Calculated properties

compound & symmetry & case & theory & remark & ΔE$_{sub}$ [eV] \\
\hline
V$_{2}$AlC MAX phase & P6$_{3}$/mmc, hexagonal & N substituting for C, site fraction 1/8 & PET-MAD-S 1.6 (machine-learned potential) & - & -1.26 \\
Zn3SSeTe & P3m1 & Cl substituting for S (site 2 of 2), 1 in 6 & r²SCAN+rVV10 & doubtful: it includes the strain energy of another functional's geometry & 1.44 \\
MoSi5C6 & Cm & N substituting for C (site 6 of 6), 1 in 18 & DFT (PBEsol) & - & -2.11 \\
trigonal Pd$_{3}$Ni$_{3}$GeSi$_{2}$ & P3, trigonal & As substituting for Si (next to 3 Ni and 6 Pd), site fraction 1/6 & PET-MAD-S 1.6 (machine-learned potential) & - & 0.84 \\
rhombohedral ordered Sn$_{0.125}$Ge$_{0.875}$ & R3m, rhombohedral & Ga substituting for Ge (site 6 of 7), site fraction 1/28 & PET-OMAD-S (machine-learned potential) & - & -0.07 \\
hexagonal TiMoN$_{2}$ & P$\bar{6}$m2, hexagonal & C substituting for N, site fraction 1/18 & DFT (LDA) & - & 1.98 \\
SnCuO2 & P4mm & Al substituting for Cu, 1 in 8 & PBE+D3(BJ) & - & -4.43 \\
MoSi2-type HfPd$_{2}$ & - & Pt substituting for Pd, site fraction 1/18 & DFT (r2SCAN) & - & -0.62 \\
rhombohedral ScGa$_{2}$AlO$_{6}$ & R3, rhombohedral & In substituting for Ga (site 2 of 2), site fraction 1/8 & DFT (r2SCAN) & doubtful: it includes the strain energy of another functional's geometry & 1.13 \\
trigonal Cs$_{5}$RbCl$_{6}$ & P$\bar{3}$m1, trigonal & I substituting for Cl (site 3 of 3), site fraction 1/18 & DFT (PBEsol) & - & 0.81 \\
hexagonal WSiC$_{2}$ & P6$_{3}$mc, hexagonal & Al substituting for Si, site fraction 1/8 & PET-OMAD-S (machine-learned potential) & - & 0.38 \\
orthorhombic ordered CdSe$_{0.25}$Te$_{0.75}$ & Pmm2, orthorhombic & Cl substituting for Se, site fraction 1/4 & DFT (r2SCAN) & - & 0.69 \\